{"formula": "Ta₂Nb₅", "case": "thin (0001)-oriented layer, roughly 13 Å in thickness, corresponding to a {111} face of the cubic parent", "xc": "DFT-PBEsol", "workfunction [eV]": 3.9}
{"formula": "Ca₄Ag₂Ga", "sg": "R3̄m", "xc": "r²SCAN+D3(BJ)", "volume [Å³ per atom]": 27}
{"formula": "TaMn₂S₆", "case": "freestanding sheet", "xc": "DFT-HSE06", "largest single-site spin moment (m_max) [Bohr magnetons]": 3.042}
{"formula": "Ir₂CoAl₄", "sg": "R3̄m", "case": "(0001)-oriented surface, 13.3 Å thick film", "xc": "DFT-HSE06", "density of electronic states g(E) within roughly 0.2 eV on either side of the Fermi level [states/eV per atom]": 0.438}
{"formula": "YCuOS", "sg": "P4/nmm", "xc": "DFT-PBEsol", "volume [Å³ per atom]": 15}
{"formula": "LaNiN", "sg": "P42/mmc", "xc": "DFT-HSE06", "bulk modulus [GPa]": 130}
{"formula": "ZrCrB", "sg": "P4/nmm", "case": "neutral V_{Cr} center, 24 atoms per supercell, pure elements as reference", "xc": "DFT-r2SCAN", "formation energy [eV]": 2.8}
{"formula": "HfTa2Nb2", "sg": "R-3m", "case": "(11-20) surface, 11.7 Å film", "xc": "BEEF-vdW", "remark": "doubtful: it includes the strain energy of another functional's geometry", "surface formation energy [J/m2]": 2.2}
{"formula": "Fe₂Rh₃Au₃Al₄", "sg": "I4/mmm", "xc": "DFT-r2SCAN", "remark": "doubtful: it includes the strain energy of another functional's geometry", "E_form [eV per atom]": -0.5}
{"formula": "Ba₂Cu₄Zn₅", "sg": "C2/m", "case": "(100)-oriented surface, 5.1 Å thick film", "xc": "rev-vdW-DF2", "workfunction [eV]": 2.4}
{"formula": "ordered Ba₀.₅Sr₀.₅S₆", "sg": "C2", "xc": "DFT-PBEsol", "volume [Å³ per atom]": 25}
{"formula": "CoAu2AgIn", "sg": "P3m1", "case": "Pd substituting for Co, 1 in 6", "xc": "DFT-PBEsol", "density of electronic states g(E) within roughly 0.4 eV on either side of the Fermi level [states/eV per atom]": 0.742, "spin polarisation near the Fermi level [%]": -47.97, "total spin moment per cell [Bohr magnetons]": 7.009, "largest single-site spin moment (m_max) [Bohr magnetons]": 1.420}
{"formula": "Y₂RhSi₃", "sg": "P6₃/mmc", "case": "Hf_{Y} center (next to 12 Si), 1 out of 8", "xc": "r²SCAN+D3(BJ)-ATM", "density of electronic states g(E) within roughly 0.4 eV on either side of the Fermi level [states/eV per atom]": 0.274}
{"formula": "Mo₆CoAg", "sg": "Pm3̄", "case": "Pt_{Ag} center, 1 out of 4", "xc": "DFT-r2SCAN", "density of electronic states g(E) within roughly 0.4 eV on either side of the Fermi level [states/eV per atom]": 0.846, "spin polarisation near the Fermi level [%]": -13.80, "largest single-site spin moment (m_max) [Bohr magnetons]": 1.830}
{"formula": "La3CrAlS7", "sg": "P63", "case": "neutral O interstitial, 24-atom cell", "xc": "DFT-r2SCAN", "maximum host-atom displacement Δr_max [Å]": 0.616}
{"formula": "Nb₆CoRh", "sg": "Pm3̄", "xc": "MACE-MPA-0 (machine-learned potential)", "volume [Å³ per atom]": 17}
{"formula": "SrAg₂Al₂", "sg": "I4/mmm", "case": "(100)-oriented surface, 8.7 Å thick film", "xc": "DFT (LDA)", "remark": "doubtful: it includes the strain energy of another functional's geometry", "surface formation energy [J/m2]": 1.1}
{"formula": "Sc₅TiIn₆", "sg": "Immm", "case": "(001)-oriented surface, 19.9 Å thick film", "xc": "DFT-r2SCAN", "remark": "doubtful", "surface formation energy [J/m2]": 1.0}
{"formula": "Zr₆MnSnPb", "sg": "P6̄", "xc": "PBEsol+DMFT", "largest long-lived d-shell local moment in the paramagnetic state [Bohr magnetons]": 0.442, "max. d-shell μ_inst [Bohr magnetons]": 2.056, "mass enhancement m*/m": 1.089}
{"formula": "BaAuIn2Ge", "sg": "I4mm", "xc": "DFT-r2SCAN", "unit cell dimension a [Å]": 4.690, "unit-cell parameter c [Å]": 11.78}
{"formula": "ZrMnIn3", "sg": "P2/m", "xc": "DFT-PBEsol", "remark": "not the ground state", "magnetization M [μ_B/atom]": 0.7}
{"formula": "VCr₅Pd₂", "sg": "P4̄m2", "xc": "DFT-r2SCAN", "volume [Å³ per atom]": 13}
{"formula": "Pt₅Ni₆", "sg": "P1", "case": "neutral Pt_{Ni} center (site 5 of 6), calculated in a cell of 33 atoms", "xc": "DFT-PBEsol", "density of electronic states g(E) within roughly 0.4 eV on either side of the Fermi level [states/eV per atom]": 1.470, "spin polarisation near the Fermi level [%]": -40.18, "total spin moment per cell [Bohr magnetons]": 16.79, "largest single-site spin moment (m_max) [Bohr magnetons]": 0.769}
{"formula": "Nb₂VAu", "sg": "P4/mmm", "case": "(110)-oriented surface, 11.4 Å thick film", "xc": "HISS", "computed E_gap [eV]": 0.0}